We ran an independent-particle absorption spectrum (r²SCAN, shifted to HSE06's gap) on NaVO2F2 in P21, monoclinic and found that its ε_∞ (IPA) is 3.42, its constringence is 19.2, its polarization anisotropy of the absorption onset is 0.08 eV and its calculated offset of the absorption edge above E_g is 0.59 eV. We ran an independent-particle absorption spectrum (r²SCAN+D4, shifted to HSE06's gap) on NbOBr3 in Imm2, orthorhombic and found that its ε_∞ (IPA) is 4.82, its constringence is 7.0, its polarization anisotropy of the absorption onset is 0.38 eV and its calculated offset of the absorption edge above E_g is 0.10 eV. When Ba3SnH2 in Cmcm, orthorhombic (gap: G0W0, wavelength: 1064, thickness: 500) is calculated with r²SCAN with independent particles and G0W0's gap, the ε_∞ (IPA) is 11.63. When Sr2Sb2O2S3 in C2/m, monoclinic is calculated with r²SCAN+rVV10 with independent particles and HSE06's gap, the ε_∞ (IPA) is 8.31, the polarization anisotropy of the absorption onset is 1.24 eV, the theoretical maximum solar cell efficiency for a film 500 nm thick is 24.3 % and the α at λ = 589 nm is 5.09 per μm. We ran r²SCAN with independent particles and HSE06's gap on Sr8Al12O21Te2 in Cm, monoclinic and found that its ε_∞ (IPA) is 3.28, its constringence is 15.8, its polarization anisotropy of the absorption onset is 0.32 eV and its α at λ = 589 nm is 0.00 per μm. When Hg3BO3 in R-3c, rhombohedral is calculated with r²SCAN with independent particles and HSE06's gap, the ε_∞ (IPA) is 4.68, the constringence is 13.7, the polarization anisotropy of the absorption onset is 0.03 eV and the α at λ = 589 nm is 0.00 per μm. When ThTiBr4Cl4 in C2, monoclinic is calculated with r²SCAN+rVV10 with independent particles and HSE06's gap, the ε_∞ (IPA) is 3.94, the constringence is 12.4, the polarization anisotropy of the absorption onset is 0.16 eV, the theoretical maximum solar cell efficiency for a film 500 nm thick is 2.9 % and the α at λ = 589 nm is 0.00 per μm. We ran r²SCAN+rVV10 with independent particles and r²SCAN+rVV10's gap on In2O2IBr in Pmm2, orthorhombic and found that its ε_∞ (IPA) is 4.59 and its polarization anisotropy of the absorption onset is 1.05 eV. When Cs3Ag3As2 in R-3m, rhombohedral is calculated with r²SCAN+rVV10 with independent particles and r²SCAN+rVV10's gap, the ε_∞ (IPA) is 7.54 and the polarization anisotropy of the absorption onset is 0.01 eV. When YCuMgS3 in Cmcm, orthorhombic is calculated with an independent-particle absorption spectrum (r²SCAN, shifted to HSE06's gap), the ε_∞ (IPA) is 6.89, the long-wavelength birefringence in the independent-particle approximation is 0.087, the static refractive index in the independent-particle approximation is 2.62, the polarization anisotropy of the absorption onset is 0.14 eV and the calculated offset of the absorption edge above E_g is 0.59 eV. We ran r²SCAN+rVV10 with independent particles and HSE06's gap on Cs2Br5Cl in P21/m, monoclinic and found that its ε_∞ (IPA) is 4.02, its constringence is 9.7, its polarization anisotropy of the absorption onset is 0.32 eV and its α at λ = 589 nm is 0.00 per μm. When CaZn2N2 in P-3m1, trigonal is calculated with r²SCAN+rVV10 with independent particles and HSE06's gap, the ε_∞ (IPA) is 6.21, the polarization anisotropy of the absorption onset is 0.19 eV, the theoretical maximum solar cell efficiency for a film 500 nm thick is 22.4 % and the α at λ = 589 nm is 2.44 per μm. We ran r²SCAN+rVV10 with independent particles and HSE06's gap on Ra3Ga2Se6 in C2/c, monoclinic and found that its ε_∞ (IPA) is 5.47, its constringence is 12.3, its polarization anisotropy of the absorption onset is 0.43 eV, its theoretical maximum solar cell efficiency for a film 500 nm thick is 4.9 % and its α at λ = 589 nm is 0.00 per μm. When YScCl3 in C2/m (gap: own, wavelength: 1550, thickness: 500) is calculated with r²SCAN+rVV10 with independent particles and r²SCAN+rVV10's gap, the ε_∞ (IPA) is 8.37. We ran r²SCAN+rVV10 with independent particles and HSE06's gap on Ba3Al2Te6 in C2/c, monoclinic and found that its ε_∞ (IPA) is 6.33, its polarization anisotropy of the absorption onset is 0.16 eV, its theoretical maximum solar cell efficiency for a film 500 nm thick is 5.7 % and its α at λ = 589 nm is 0.00 per μm. We ran an independent-particle absorption spectrum (r²SCAN+rVV10, shifted to HSE06's gap) on NaInO2 in R-3m, rhombohedral and found that its ε_∞ (IPA) is 3.45, its constringence is 29.6, its polarization anisotropy of the absorption onset is 0.06 eV and its calculated offset of the absorption edge above E_g is 0.46 eV.